First-principles data

diamond cubic Si in Fd-3m, C on Si's site next to interstitial Co, charge 0, spin 1/2, about C2v symmetry, nucleus: Si with 4 Si at 2.35 to 2.40 Å and 1 Co at 2.50 Å, 2.5 Å from the atom with the most spin | HSE06 | site spin magnetisation (Voronoi-cell integration) -0.026 electrons | integrated p spin density inside the atomic PAW sphere -0.006 electrons | atomic d spin population ρ<sub>d</sub> (PAW sphere) -0.001 electrons